First-principles data

Compound, Space group, Theory, Shear modulus (Hill average) [GPa], Young's modulus (Hill average) [GPa], Elastic constant C11 [GPa], Elastic constant C12 [GPa], Elastic constant C13 [GPa], Elastic constant C33 [GPa]
hexagonal Hf3Zr3Ge2P, P-62m, PET-OMAD-S (machine-learned potential), 73.89, 185.8, 228.8, 78.63, 87.24, 186.5